DFT results

Formula, Space group, Case, Theory, Result
potassium barium oxide (KBa₄O₅), "Immm, #71", -, r2SCAN+rVV10, compression modulus 63 GPa
ordered Ga₀.₂₅Al₀.₇₅N, "Pm, #6", substitutional cobalt impurity at the gallium site, "the study of a defect (r2SCAN, against HSE06's band edges)", "defect formation energy (DFE) with EF at the center of the band gap, under defect-favoring growth conditions 2.45 eV"
Pt5AgSi, P4/mmm, (111) surface, r2SCAN meta-GGA, E_surf 1.58 J m⁻²
Cu9Al27SbAs17Se18, Pmm2, -, r2SCANh, theoretical E_gap 1.98 eV
double perovskite Ba₂InTaO₆, -, start: r²SCAN, GW (G0W0 from r2SCAN), theoretical E_gap 6.43 eV
lanthanum bismuth telluride (La₄BiTe₃), "I4/mmm, #139", -, r2SCAN meta-GGA, shear modulus of elasticity 27 GPa; elastic modulus (E) 71 GPa
silver mercury oxide (AgHgO₂), "P-1, #2", -, r2SCAN meta-GGA, ρ 9.31 g/cc; decomposition energy ΔEd (compound minus competing phases) 18 meV/atom; E_coh 2.50 eV per atom; total DOS at the Fermi energy 0.22 per eV per atom
MgHf3N, Cmcm, -, "r2SCAN, harmonic", "r2SCAN frequency of the lowest optical mode at Γ (negative values denote imaginary frequencies) 79 cm-1; r2SCAN frequency of the highest-lying Γ phonon before the LO-TO correction 561 cm-1; lowest r2SCAN vibrational frequency among modes that double the unit cell (negative for an imaginary mode) 49 cm-1; largest imaginary phonon frequency (r2SCAN, given as negative, 0 if none) 0 cm-1; ω_max (r2SCAN) 562 cm-1; first moment of the normalized r2SCAN phonon density of states 222 cm-1"